Computed values

Q: What does HSE06 at r²SCAN's lattice give for the aluminum self-interstitial (Al(i)) in wurtzite aluminum nitride (charge state -1, C1 symmetry) (remark: the structure may be metastable in r2SCAN; the structure changed as it relaxed)?
A: The shortest Al–N bond length at the defect is 1.831 Å.